{"formula": "cubic TiW (100) [bcc (100)]/hexagonal CdSe (10-10) junction", "xc": "r²SCAN+rVV10", "remark": "this method failed a lab check: work of separation", "work of separation [J/m²]": 1.91}
{"formula": "I41/a BaWO4(001) on P-4m2 InGaAs2(001) [zincblende (100)]", "xc": "r²SCAN+rVV10", "work of separation [J/m²]": 0.72, "shortest distance across [Å]": 2.11, "interface dipole [eV]": -1.22}